Relaxed structures from a DFT study of an O vacancy near the interface of orthorhombic HfO2(100) on amorphous Al2O3

They can include metastable forms and reference structures, such as a clean host or a free molecule. Learned potentials proposed many of the starting structures, and made any amorphous part.

A periodic cell (Al54Hf50O180), relaxed in r2SCAN:
284
Lattice="11.2608 0 0 0.0512 11.2991 0 0 0 24.4026" pbc="T T T"
O 7.095 3.953 0.012
O 6.172 1.59 0.081
O 3.601 8.154 0.115
O 7.467 8.695 0.134
O 4.483 10.741 0.105
O 1.381 3.411 0.153
O 4.675 4.473 0.235
O 8.597 6.113 0.165
O 10.065 10.049 0.403
O 8.983 2.195 0.525
O 11.117 6.503 0.537
O 1.794 10.952 0.565
Hf 6.403 11.055 0.932
Hf 4.12 6.372 1.046
Hf 1.894 1.673 1.126
Hf 8.825 4.248 1.135
Hf 11.155 8.327 1.328
Hf 1.07 5.079 1.393
Hf 9.845 0.622 1.545
Hf 5.518 3.029 1.452
Hf 7.527 7.211 1.507
Hf 3.222 9.694 1.466
O 3.761 1.808 1.816
O 8.148 10.904 1.975
O 10.598 4.079 2.091
O 5.886 6.19 2.229
O 9.424 7.912 2.421
O 0.431 1.15 2.489
O 7.292 3.411 2.538
O 2.793 5.627 2.509
O 5.096 10.169 2.462
O 6.05 1.206 2.676
O 3.79 8.005 2.717
O 1.624 3.387 2.759
O 8.326 5.652 2.779
O 10.57 10.21 2.841
O 0.377 6.476 3.072
O 7.091 8.511 3.131
O 2.668 10.871 3.14
O 9.376 1.758 3.229
O 4.877 3.932 3.22
Hf 4.344 0.641 3.703
Hf 8.782 9.632 3.684
Hf 11.106 2.894 3.765
Hf 6.565 5.121 3.841
Hf 2.099 7.42 3.763
Hf 7.531 1.841 4.064
Hf 3.06 4.076 4.098
Hf 9.832 6.365 4.055
Hf 5.302 8.631 4.076
Hf 0.823 10.857 4.081
O 3.16 2.005 4.614
O 0.946 8.824 4.618
O 7.691 11.07 4.625
O 9.964 4.326 4.66
O 5.412 6.581 4.686
O 0.147 1.298 5.116
O 2.393 5.82 5.101
O 9.173 8.094 5.082
O 4.67 10.374 5.106
O 6.906 3.543 5.168
O 5.772 1.307 5.34
O 1.297 3.545 5.377
O 8.049 5.825 5.353
O 3.543 8.103 5.363
O 10.324 10.341 5.402
O 8.787 2.032 5.831
O 4.306 4.284 5.841
O 11.069 6.56 5.799
O 6.568 8.829 5.812
O 2.067 11.049 5.841
Hf 1.938 1.791 6.379
Hf 8.704 4.086 6.387
Hf 4.201 6.352 6.383
Hf 10.954 8.611 6.375
Hf 6.481 10.872 6.367
Hf 9.94 0.623 6.703
Hf 5.469 2.871 6.728
Hf 0.953 5.133 6.703
Hf 7.726 7.405 6.699
Hf 3.251 9.666 6.727
O 6.043 6.232 7.241
O 3.762 1.697 7.281
O 10.525 3.965 7.288
O 1.521 8.543 7.272
O 8.28 10.77 7.292
O 0.465 1.117 7.719
O 2.726 5.648 7.69
O 9.502 7.931 7.741
O 7.244 3.41 7.752
O 5.047 10.17 7.782
O 6.127 1.147 8
O 1.605 3.377 8.02
O 8.417 5.654 7.959
O 3.887 7.922 7.973
O 10.616 10.163 7.997
O 0.384 6.26 8.444
O 9.373 1.748 8.481
O 4.89 3.961 8.482
O 7.157 8.473 8.458
O 2.694 10.752 8.5
Hf 4.375 0.582 9.019
Hf 11.065 2.857 9.02
Hf 6.598 5.143 8.988
Hf 2.115 7.364 8.977
Hf 8.825 9.684 9.047
Hf 3.083 4.005 9.341
Hf 9.843 6.372 9.332
Hf 0.826 10.78 9.28
Hf 7.571 1.85 9.402
Hf 5.366 8.552 9.383
O 5.34 6.505 9.809
O 3.173 1.957 9.905
O 0.926 8.764 9.897
O 7.682 11.118 9.949
O 10.013 4.338 9.975
O 2.424 5.73 10.217
O 0.18 1.203 10.285
O 6.955 3.583 10.35
O 9.257 8.099 10.391
O 8.017 5.867 10.515
O 4.717 10.314 10.484
O 3.501 8.044 10.63
O 10.263 10.395 10.595
O 5.707 1.341 10.673
O 1.294 3.473 10.691
O 6.723 8.86 11.006
O 8.83 2.028 11.157
O 4.32 4.237 11.202
O 11.057 6.59 11.177
O 2.08 10.886 11.176
Hf 1.87 1.566 11.49
Hf 8.588 4.157 11.628
Hf 4.08 6.271 11.596
Hf 11.011 8.721 11.621
Hf 6.488 10.831 11.674
Hf 0.794 5.038 11.881
Hf 7.844 7.398 11.936
Hf 9.968 0.619 12.138
Hf 3.377 9.526 12.083
Hf 5.331 2.754 12.167
O 5.882 6.788 12.325
O 10.398 4.089 12.636
O 3.41 1.961 12.71
O 2.361 5.903 12.708
O 8.389 10.639 12.661
O 1.487 8.508 12.758
O 0.402 1.627 12.906
O 7.088 3.406 12.946
O 8.311 5.698 13.073
O 9.646 8.068 13.099
O 11.05 10.317 13.084
O 6.109 0.946 13.171
O 5.191 9.801 13.159
O 3.803 7.699 13.391
O 7.36 8.228 13.816
O 9.391 1.941 13.899
Al 10.928 2.954 13.927
O 1.369 3.857 13.876
Al 5.605 7.763 13.869
O 2.848 10.425 13.868
Al 2.103 7.146 14.014
Al 8.647 9.488 14.046
Al 2.892 2.88 14.141
O 4.415 3.779 14.093
Al 1.18 9.896 14.164
Al 7.889 2.723 14.34
O 0.319 6.343 14.422
Al 7.666 5.731 14.717
Al 10.151 7.338 14.708
Al 6.374 0.352 14.799
O 5.914 6.067 14.777
Al 4.196 9.937 14.971
Al 4.467 5.143 15.168
O 7.759 10.537 15.232
O 2.758 5.803 15.327
O 1.573 8.404 15.262
O 8.064 4.135 15.4
Al 0.976 4.943 15.374
O 10.001 9.032 15.376
O 6.948 1.834 15.481
O 2.358 2.103 15.526
O 5.235 8.503 15.458
O 10.774 3.85 15.566
O 0.762 10.959 15.606
O 8.901 6.584 15.713
O 4.998 0.004 15.776
Al 1.668 0.905 16.485
O 3.212 9.938 16.491
Al 9.343 3.99 16.637
Al 10.973 9.941 16.567
O 4.433 4.857 16.922
Al 2.207 8.625 16.919
Al 8.176 10.28 16.929
Al 6.086 8.121 16.964
Al 7.29 1.995 17.174
O 1.163 5.226 17.196
O 9.04 2.331 17.252
O 7.824 8.608 17.295
Al 2.92 5.653 17.441
O 6.623 6.442 17.402
O 9.775 10.874 17.432
Al 4.334 10.976 17.463
Al 8.529 6.875 17.645
O 7.264 0.306 17.741
O 0.48 1.401 17.724
O 3.097 7.374 17.736
O 2.8 0.668 17.843
O 0.728 9.164 17.795
O 6.414 3.204 17.941
Al 5.916 4.851 17.891
O 5.319 9.396 17.884
O 8.953 5.073 17.973
Al 10.08 1.217 18.174
O 10.294 7.156 18.229
Al 0.219 5.853 18.571
O 5.032 0.254 19.015
Al 1.646 1.105 19.154
O 3.1 5.349 19.267
Al 0.048 8.336 19.292
Al 6.884 0.104 19.46
O 1.217 7 19.469
Al 4.976 9.245 19.577
O 10.139 2.112 19.745
O 1.656 2.858 19.714
O 5.822 4.961 19.652
O 7.956 6.812 19.704
Al 3.056 7.244 19.731
O 10.806 4.744 19.763
O 4.97 7.498 19.841
O 3.197 9.203 19.816
Al 8.998 5.143 19.946
O 0.53 11.161 19.957
O 8.719 0.173 20.05
O 9.79 8.895 20.121
Al 3.036 3.886 20.206
O 4.424 2.835 20.269
O 8.079 3.701 20.3
Al 6.279 6.476 20.32
O 6.42 9.966 20.339
Al 4.435 1.089 20.435
O 6.76 1.63 20.354
Al 0.069 3.204 20.389
Al 6.235 3.385 20.409
O 2.747 0.579 20.516
Al 8.552 1.977 20.628
Al 2.043 10.23 20.744
Al 10.214 10.572 20.663
O 0.824 8.924 20.989
Al 8.88 7.693 21.139
O 9.272 5.98 21.564
O 3.035 7.163 21.781
O 2.515 4.282 21.906
O 5.002 0.309 21.954
O 7.717 8.707 22.049
O 0.204 2.758 22.097
O 6.391 6.258 22.056
Al 6.336 10.26 22.09
O 6.152 3.526 22.236
O 8.687 2.079 22.401
O 0.471 6.334 22.436
Al 0.294 8.095 22.434
O 2.761 10.083 22.424
O 10.284 10.55 22.417
O 5.276 8.885 22.548
Al 2.134 5.886 22.613
Al 3.58 8.535 22.79
Al 1.783 2.976 22.888
O 9.835 7.979 22.869
Al 3.65 0.155 23.099
Al 6.558 7.768 23.105
Al 7.199 2.495 23.323
Al 10.021 6.01 23.287
O 2.723 1.604 23.401
Al 10.142 2.479 23.416
Al 6.014 4.979 23.374
Al 8.838 9.559 23.422
O 7.423 10.859 23.389
O 10.02 4.236 23.782
Al 0.271 10.647 23.827
O 0.831 8.888 23.891
O 11.127 1.117 24.218
O 2.433 5.815 24.336
O 5.883 6.666 24.311

A periodic cell (Al54Hf50O180, charge +2), relaxed in HSE06:
284
Lattice="11.2608 0 0 0.0512 11.2991 0 0 0 24.4026" pbc="T T T"
O 7.078 3.916 0.007
O 4.54 10.777 0.041
O 6.252 1.542 0.082
O 1.332 3.411 0.137
O 3.617 8.171 0.133
O 8.488 6.122 0.163
O 7.337 8.795 0.196
O 4.676 4.48 0.257
O 10.03 10.105 0.41
O 11.027 6.268 0.464
O 9.084 2.242 0.578
O 1.845 10.968 0.571
Hf 6.491 10.98 0.893
Hf 4.097 6.341 1.035
Hf 1.904 1.688 1.122
Hf 8.819 4.274 1.115
Hf 10.82 8.124 1.058
Hf 5.55 2.971 1.442
Hf 1.094 5.043 1.389
Hf 3.363 9.803 1.386
Hf 7.411 7.236 1.509
Hf 9.881 0.637 1.566
O 3.768 1.802 1.799
O 8.173 10.949 2.002
O 10.575 4.261 2.203
O 5.749 6.367 2.319
O 9.292 7.934 2.322
O 5.128 10.145 2.399
O 0.443 1.178 2.494
O 7.295 3.422 2.527
O 2.766 5.641 2.546
O 6.041 1.209 2.695
O 1.614 3.392 2.738
O 3.496 8.134 2.732
O 8.244 5.692 2.764
O 0.418 6.905 2.785
O 10.613 10.196 2.837
O 7.076 8.558 3.148
O 2.659 10.871 3.078
O 9.398 1.795 3.241
O 4.89 3.957 3.17
Hf 4.347 0.615 3.712
Hf 8.798 9.649 3.683
Hf 11.107 2.906 3.791
Hf 6.543 5.11 3.845
Hf 9.834 6.341 3.999
Hf 2.082 7.327 3.961
Hf 7.542 1.833 4.069
Hf 3.099 4.026 4.098
Hf 5.285 8.561 4.071
Hf 0.833 10.906 4.1
O 3.179 1.993 4.598
O 1.043 8.904 4.592
O 7.735 11.083 4.637
O 10.013 4.376 4.693
O 5.421 6.564 4.735
O 9.244 8.065 5.003
O 0.151 1.316 5.132
O 2.453 5.749 5.136
O 4.682 10.325 5.058
O 6.919 3.548 5.157
O 5.784 1.282 5.344
O 8.097 5.832 5.324
O 1.321 3.531 5.368
O 3.565 8.045 5.414
O 10.351 10.339 5.396
O 11.258 6.597 5.595
O 8.806 2.05 5.823
O 4.343 4.255 5.82
O 6.586 8.815 5.771
O 2.11 11.078 5.825
Hf 10.976 8.613 6.347
Hf 1.947 1.788 6.405
Hf 8.705 4.083 6.4
Hf 4.236 6.306 6.447
Hf 6.49 10.845 6.364
Hf 9.934 0.621 6.716
Hf 5.484 2.843 6.748
Hf 0.959 5.106 6.72
Hf 7.731 7.395 6.695
Hf 3.247 9.656 6.733
O 3.771 1.705 7.291
O 10.534 3.978 7.29
O 6.081 6.225 7.251
O 1.53 8.546 7.26
O 8.284 10.77 7.289
O 0.469 1.112 7.715
O 7.251 3.402 7.749
O 2.722 5.631 7.696
O 9.519 7.917 7.674
O 5.044 10.161 7.756
O 6.129 1.133 8.009
O 1.606 3.374 8.021
O 8.427 5.648 7.951
O 3.89 7.907 7.989
O 10.619 10.156 7.988
O 0.376 6.283 8.38
O 7.169 8.476 8.431
O 9.38 1.748 8.47
O 4.896 3.975 8.464
O 2.698 10.746 8.484
Hf 4.381 0.56 9.03
Hf 11.072 2.838 9.031
Hf 6.62 5.121 9.004
Hf 2.119 7.351 8.982
Hf 8.832 9.672 9.046
Hf 9.855 6.348 9.334
Hf 0.831 10.763 9.285
Hf 7.582 1.824 9.416
Hf 3.1 3.979 9.362
Hf 5.381 8.529 9.391
O 5.361 6.492 9.808
O 3.187 1.941 9.913
O 0.94 8.755 9.892
O 10.038 4.334 9.976
O 7.701 11.102 9.956
O 2.431 5.716 10.213
O 0.197 1.19 10.275
O 6.985 3.567 10.338
O 9.271 8.08 10.367
O 8.04 5.847 10.514
O 4.732 10.291 10.475
O 3.516 8.024 10.627
O 10.277 10.38 10.595
O 5.722 1.322 10.685
O 1.309 3.457 10.694
O 6.748 8.849 10.989
O 8.852 2.014 11.148
O 11.08 6.577 11.149
O 4.335 4.219 11.196
O 2.094 10.874 11.167
Hf 1.867 1.549 11.498
Hf 8.594 4.13 11.636
Hf 4.084 6.255 11.597
Hf 11.018 8.705 11.618
Hf 6.491 10.808 11.683
Hf 0.799 5.023 11.882
Hf 7.844 7.377 11.935
Hf 3.375 9.501 12.086
Hf 9.965 0.598 12.156
Hf 5.316 2.725 12.195
O 5.885 6.79 12.315
O 10.408 4.083 12.634
O 3.403 1.947 12.72
O 2.368 5.878 12.71
O 8.39 10.623 12.676
O 1.492 8.49 12.753
O 0.393 1.614 12.902
O 7.088 3.376 12.942
O 8.305 5.677 13.068
O 9.645 8.049 13.085
O 5.194 9.772 13.147
O 11.058 10.296 13.082
O 6.103 0.921 13.186
O 3.801 7.678 13.38
O 7.366 8.199 13.821
O 9.386 1.938 13.893
Al 10.926 2.945 13.926
O 1.369 3.831 13.896
Al 5.602 7.755 13.86
O 2.853 10.397 13.871
Al 2.104 7.126 14.01
O 4.408 3.757 14.095
Al 8.642 9.466 14.054
Al 2.888 2.853 14.159
Al 1.184 9.872 14.166
Al 7.879 2.702 14.346
O 0.321 6.33 14.41
Al 7.649 5.718 14.704
Al 10.15 7.318 14.688
Al 6.374 0.329 14.812
O 5.899 6.051 14.757
Al 4.191 9.914 14.977
Al 4.458 5.127 15.161
O 7.758 10.514 15.245
O 2.751 5.783 15.335
O 1.576 8.382 15.258
O 8.039 4.122 15.397
Al 0.968 4.934 15.373
O 9.996 9.006 15.372
O 6.951 1.807 15.498
O 2.383 2.048 15.532
O 5.227 8.483 15.453
O 10.763 3.849 15.559
O 0.77 10.925 15.616
O 8.912 6.552 15.702
O 5.057 11.266 15.792
Al 1.712 0.848 16.494
O 3.2 9.927 16.5
Al 9.332 3.986 16.614
Al 10.968 9.915 16.564
O 4.429 4.836 16.914
Al 6.09 8.093 16.946
Al 2.197 8.603 16.913
Al 8.176 10.259 16.938
Al 7.301 1.973 17.187
O 9.049 2.323 17.224
O 1.149 5.219 17.199
O 7.829 8.58 17.29
Al 2.913 5.636 17.431
O 6.626 6.408 17.354
O 9.778 10.861 17.436
Al 4.347 10.931 17.471
Al 8.522 6.835 17.586
O 0.516 1.362 17.726
O 3.086 7.357 17.736
O 7.287 0.286 17.785
O 0.707 9.118 17.792
O 2.836 0.648 17.874
Al 5.917 4.824 17.866
O 5.33 9.357 17.882
O 6.433 3.181 17.971
O 8.941 5.048 17.969
Al 10.107 1.221 18.115
O 10.259 7.109 18.3
Al 0.225 5.827 18.59
O 5.041 0.142 19.07
Al 1.658 1.081 19.163
O 3.087 5.332 19.259
Al 0.056 8.304 19.306
Al 6.919 0.062 19.503
O 1.22 6.98 19.479
O 5.791 4.931 19.629
O 7.855 6.776 19.647
Al 4.98 9.256 19.578
O 10.115 2.075 19.713
O 1.646 2.829 19.731
Al 3.052 7.237 19.709
O 10.795 4.716 19.779
O 4.945 7.498 19.841
O 3.194 9.193 19.822
Al 9.002 5.141 19.919
O 0.543 11.143 19.98
O 9.793 8.901 20.113
O 8.707 0.135 20.17
Al 3.019 3.878 20.206
O 6.767 1.623 20.337
O 4.409 2.817 20.259
Al 6.2 6.432 20.323
Al 4.423 1.076 20.411
Al 0.047 3.163 20.374
Al 6.231 3.367 20.377
O 8.092 3.713 20.352
O 6.47 9.901 20.38
O 2.746 0.561 20.547
Al 8.551 1.96 20.641
Al 10.239 10.56 20.679
Al 2.042 10.204 20.752
Al 8.742 7.711 20.885
O 0.815 8.903 21.013
O 9.301 6.154 21.517
O 3.053 7.152 21.797
O 5.002 0.325 21.941
O 2.461 4.299 21.903
O 0.171 2.737 22.09
O 6.367 6.24 22.055
O 7.859 8.592 22.123
Al 6.297 10.297 22.098
O 6.125 3.52 22.221
O 8.673 2.041 22.423
O 0.432 6.431 22.432
O 2.776 10.064 22.435
O 10.37 10.372 22.434
Al 0.235 8.189 22.506
O 5.316 8.871 22.542
Al 2.078 5.92 22.595
Al 3.61 8.519 22.782
Al 1.749 2.976 22.868
Al 3.629 0.179 23.055
Al 6.582 7.742 23.101
Al 7.167 2.491 23.277
Al 9.979 6.012 23.263
O 7.46 10.843 23.327
O 2.715 1.625 23.401
Al 10.128 2.478 23.419
Al 6.007 4.964 23.373
O 9.914 7.976 23.435
Al 8.837 9.557 23.436
O 9.911 4.237 23.704
Al 0.303 10.635 23.889
O 0.912 8.886 24.006
O 11.143 1.094 24.205
O 2.392 5.84 24.336
O 5.877 6.654 24.32

A periodic cell (Al54Hf50O180, charge +1, net moment 1 μB), relaxed in HSE06:
284
Lattice="11.2608 0 0 0.0512 11.2991 0 0 0 24.4026" pbc="T T T"
O 7.096 3.929 0
O 6.206 1.57 0.075
O 1.362 3.394 0.149
O 3.584 8.149 0.129
O 7.428 8.717 0.141
O 4.497 10.757 0.082
O 4.687 4.473 0.243
O 8.567 6.107 0.159
O 10.046 10.02 0.4
O 11.085 6.482 0.514
O 9.044 2.207 0.56
O 1.802 10.931 0.569
Hf 6.447 11.027 0.904
Hf 4.118 6.344 1.041
Hf 1.897 1.658 1.116
Hf 8.823 4.248 1.127
Hf 11.077 8.291 1.316
Hf 5.531 2.997 1.444
Hf 1.061 5.066 1.373
Hf 3.297 9.745 1.421
Hf 9.868 0.614 1.548
Hf 7.496 7.215 1.495
O 3.76 1.798 1.811
O 8.167 10.916 1.98
O 10.585 4.173 2.148
O 5.841 6.26 2.263
O 9.371 7.917 2.373
O 5.112 10.16 2.427
O 0.438 1.153 2.496
O 7.287 3.413 2.532
O 2.761 5.646 2.516
O 6.049 1.203 2.678
O 1.612 3.396 2.747
O 3.686 8.058 2.73
O 8.295 5.664 2.773
O 10.611 10.17 2.828
O 0.38 6.675 2.977
O 7.09 8.53 3.129
O 2.665 10.857 3.109
O 9.392 1.764 3.227
O 4.876 3.947 3.187
Hf 4.348 0.621 3.702
Hf 8.787 9.63 3.678
Hf 11.108 2.895 3.773
Hf 6.557 5.113 3.837
Hf 2.13 7.36 3.868
Hf 9.835 6.346 4.036
Hf 7.54 1.83 4.064
Hf 3.074 4.041 4.093
Hf 5.306 8.595 4.074
Hf 0.834 10.882 4.101
O 3.172 1.996 4.604
O 1.008 8.855 4.595
O 7.717 11.07 4.626
O 9.994 4.346 4.677
O 5.412 6.572 4.702
O 9.207 8.077 5.045
O 0.156 1.307 5.125
O 2.417 5.788 5.108
O 4.682 10.345 5.081
O 6.914 3.538 5.158
O 5.783 1.289 5.337
O 8.068 5.821 5.341
O 1.316 3.537 5.376
O 3.561 8.069 5.393
O 10.351 10.337 5.392
O 11.139 6.571 5.731
O 8.802 2.038 5.819
O 4.323 4.271 5.825
O 6.587 8.821 5.788
O 2.094 11.062 5.83
Hf 1.945 1.788 6.395
Hf 8.704 4.078 6.391
Hf 4.226 6.322 6.418
Hf 10.969 8.605 6.362
Hf 6.489 10.854 6.365
Hf 9.939 0.617 6.71
Hf 5.476 2.854 6.735
Hf 0.948 5.115 6.72
Hf 7.736 7.396 6.7
Hf 3.252 9.657 6.735
O 6.065 6.232 7.246
O 3.769 1.704 7.288
O 10.529 3.969 7.292
O 1.527 8.545 7.268
O 8.286 10.77 7.29
O 0.468 1.114 7.715
O 7.245 3.405 7.743
O 2.722 5.643 7.685
O 9.514 7.926 7.713
O 5.047 10.166 7.766
O 6.128 1.14 8.003
O 1.607 3.374 8.025
O 8.424 5.651 7.954
O 3.89 7.914 7.983
O 10.619 10.161 7.991
O 0.385 6.268 8.422
O 7.167 8.476 8.44
O 9.379 1.748 8.47
O 4.894 3.971 8.466
O 2.699 10.752 8.489
Hf 4.381 0.567 9.026
Hf 11.069 2.843 9.027
Hf 6.613 5.127 8.994
Hf 2.12 7.353 8.981
Hf 8.832 9.673 9.048
Hf 9.851 6.356 9.338
Hf 0.832 10.766 9.285
Hf 7.58 1.829 9.409
Hf 3.097 3.984 9.355
Hf 5.378 8.535 9.39
O 5.359 6.496 9.811
O 3.188 1.947 9.915
O 0.939 8.759 9.898
O 10.033 4.335 9.978
O 7.695 11.107 9.954
O 2.441 5.718 10.213
O 0.197 1.194 10.277
O 6.986 3.572 10.332
O 9.268 8.087 10.382
O 8.035 5.854 10.514
O 4.73 10.299 10.476
O 3.516 8.029 10.629
O 10.277 10.385 10.595
O 5.721 1.329 10.683
O 1.307 3.463 10.694
O 6.742 8.851 10.994
O 8.849 2.017 11.147
O 4.336 4.223 11.2
O 11.073 6.583 11.162
O 2.095 10.881 11.17
Hf 1.868 1.556 11.497
Hf 8.591 4.137 11.63
Hf 4.085 6.259 11.599
Hf 11.017 8.709 11.623
Hf 6.491 10.812 11.68
Hf 0.796 5.028 11.883
Hf 7.844 7.383 11.939
Hf 3.375 9.506 12.088
Hf 9.966 0.606 12.152
Hf 5.316 2.728 12.193
O 5.884 6.79 12.322
O 10.403 4.089 12.634
O 3.4 1.958 12.725
O 2.364 5.891 12.707
O 8.392 10.629 12.672
O 1.493 8.497 12.757
O 0.394 1.623 12.902
O 7.087 3.379 12.938
O 8.301 5.681 13.068
O 9.646 8.055 13.094
O 5.192 9.776 13.146
O 11.061 10.305 13.081
O 6.099 0.923 13.181
O 3.802 7.684 13.388
O 7.365 8.211 13.816
O 9.388 1.943 13.891
Al 10.924 2.954 13.925
O 1.365 3.848 13.883
Al 5.605 7.759 13.865
O 2.853 10.404 13.87
Al 2.104 7.132 14.015
O 4.408 3.769 14.1
Al 8.644 9.473 14.053
Al 2.884 2.873 14.158
Al 1.185 9.88 14.169
Al 7.885 2.714 14.343
O 0.32 6.338 14.419
Al 7.66 5.729 14.712
Al 10.151 7.329 14.705
Al 6.374 0.338 14.81
O 5.908 6.059 14.772
Al 4.194 9.917 14.976
Al 4.463 5.138 15.17
O 7.758 10.523 15.238
O 2.753 5.789 15.33
O 1.573 8.39 15.261
O 8.05 4.13 15.396
Al 0.97 4.939 15.375
O 10 9.022 15.372
O 6.952 1.82 15.487
O 2.355 2.088 15.534
O 5.241 8.494 15.455
O 10.765 3.853 15.559
O 0.77 10.941 15.612
O 8.905 6.569 15.709
O 5.049 11.281 15.78
Al 1.678 0.884 16.491
O 3.212 9.917 16.494
Al 9.334 3.994 16.625
Al 10.974 9.927 16.566
O 4.434 4.856 16.922
Al 2.2 8.609 16.919
Al 8.181 10.272 16.933
Al 6.096 8.113 16.957
Al 7.295 1.99 17.179
O 9.044 2.333 17.239
O 1.157 5.217 17.196
O 7.829 8.599 17.294
Al 2.913 5.639 17.442
O 6.628 6.436 17.398
O 9.78 10.869 17.43
Al 4.335 10.954 17.464
Al 8.528 6.861 17.641
O 0.491 1.383 17.729
O 3.082 7.358 17.743
O 7.284 0.302 17.755
O 0.717 9.138 17.793
O 2.801 0.642 17.851
O 6.419 3.198 17.95
Al 5.92 4.845 17.885
O 5.32 9.376 17.886
O 8.943 5.063 17.971
Al 10.087 1.219 18.146
O 10.287 7.131 18.246
Al 0.217 5.833 18.577
O 5.04 0.242 19.006
Al 1.646 1.079 19.16
O 3.087 5.328 19.267
Al 0.044 8.313 19.295
Al 6.883 0.086 19.467
O 1.21 6.98 19.478
O 5.822 4.95 19.646
Al 4.968 9.217 19.574
O 10.126 2.075 19.739
O 1.649 2.828 19.731
O 7.945 6.795 19.71
Al 3.047 7.226 19.723
O 10.797 4.713 19.755
O 4.958 7.476 19.847
O 3.195 9.181 19.824
Al 8.992 5.124 19.936
O 0.535 11.138 19.97
O 8.698 0.143 20.1
O 9.794 8.874 20.132
Al 3.026 3.867 20.206
O 4.418 2.821 20.264
O 8.081 3.68 20.305
Al 6.271 6.46 20.322
O 6.403 9.947 20.34
Al 4.438 1.075 20.418
O 6.753 1.616 20.36
Al 0.053 3.173 20.382
Al 6.233 3.371 20.385
O 2.753 0.554 20.523
Al 8.546 1.951 20.637
Al 2.04 10.207 20.744
Al 10.214 10.552 20.666
O 0.822 8.906 20.998
Al 8.869 7.673 21.129
O 9.271 5.97 21.556
O 3.03 7.145 21.794
O 5.001 0.302 21.947
O 2.499 4.265 21.909
O 0.183 2.74 22.098
O 6.381 6.253 22.061
O 7.713 8.687 22.051
Al 6.324 10.247 22.081
O 6.135 3.53 22.222
O 8.677 2.072 22.417
O 0.462 6.327 22.438
Al 0.282 8.085 22.439
O 2.752 10.066 22.433
O 10.287 10.515 22.422
Al 2.119 5.872 22.607
O 5.266 8.878 22.559
Al 3.571 8.518 22.789
Al 1.763 2.959 22.879
O 9.824 7.962 22.886
Al 3.639 0.152 23.067
Al 6.548 7.76 23.101
Al 7.168 2.495 23.282
Al 10.008 6 23.274
O 2.709 1.592 23.405
Al 10.137 2.472 23.424
Al 6.02 4.974 23.368
Al 8.832 9.547 23.397
O 7.425 10.846 23.368
O 10.018 4.233 23.791
Al 0.264 10.616 23.826
O 0.82 8.863 23.912
O 11.131 1.083 24.217
O 2.421 5.804 24.336
O 5.88 6.658 24.316
